Compound & Space group & Case & Theory & Remark & ΔE_sub [eV] \\
\hline
NbC & I4/mmm & Mo substituting for Nb, under -0.8% of biaxial strain in the (001) plane, 1 in 16 & PBEsol & - & 1.31 \\
Zr2HfN3 & P-3m1, No. 164 & zirconium-site tantalum, 1 in 8 & WC & doubtful: it includes the strain energy of another functional's geometry & 1.81 \\
Ti3SrBa2O9 & Pm, No. 6 & titanium-site scandium (site 1 of 2), 1 in 6 & r²SCAN & - & 1.57 \\
NiCo2Si6 & P-3m1, No. 164 & silicon-site gallium (next to 4 Co), 1 in 24 & SevenNet-0 (machine-learned potential) & - & 0.12 \\
galena (PbS) & Fm-3m, No. 225 & lead-site indium, 1 in 16 & LDA & doubtful: it includes the strain energy of another functional's geometry & 0.47 \\
ZnLi6O4 & P4_2/nmc, No. 137 & zinc-site gallium, 1 in 4 & PBE & - & 1.18 \\
Ge3N4 & I-43d, No. 220 & germanium-site antimony, 1 in 12 & SevenNet-0 (machine-learned potential) & - & 1.89 \\
Ni3S4 & I4_1/amd, No. 141 & nickel-site magnesium (4-fold site), 1 in 12 & r²SCAN & - & -0.80 \\
wurtzite GaN & P63mc & Mg substituting for Ga, 1 in 18 & PET-OMat-S (machine-learned potential) & - & 0.28 \\
PdSi & P213 & Sn substituting for Si, 1 in 16 & optB88-vdW & doubtful: it includes the strain energy of another functional's geometry & 0.18 \\
TiSi & Cmmm & Ni substituting for Si, 1 in 16 & PET-OMat-S (machine-learned potential) & - & -0.45 \\
Hf3N4 & I41/amd & Bi substituting for Hf (4-fold site), 1 in 12 & PET-OMat-S (machine-learned potential) & - & 6.06 \\